Computed values

compound  system  method  remark  reaction energy (each species adsorbed separately) [eV]
reaction N2H4* → 2 NH2* on Ir(111) precovered with 1.9 (MeCp) per nm²  cell cross-section 1.61 nm^2  rev-vdW-DF2  not checked against measurements  -1.05